First-principles data

compound & case & method & remark & lowest stable net charge [e] \\
\hline
tetragonal perovskite BaTiO₃ & Ba-site Ce (CeBa) & r²SCAN with HSE06 band edges & the perfect host is probably unstable at 0 K; a lower state may be missing; a further charge may be stable; not checked against measurements & 0.00 \\